Q: What does PBEsol give for the (11$\bar{2}$0) surface plane of RbLaSe$_{2}$ [R$\bar{3}$m] (t$_{film}$ = 4.4 Å)?
A: The ionisation energy is 4.76 eV.

Q: What does r²SCAN+rVV10 give for an atomically thin sheet of NiV$_{2}$F$_{12}$ [P$\bar{1}$] (1L)?
A: The ionisation energy is 8.40 eV.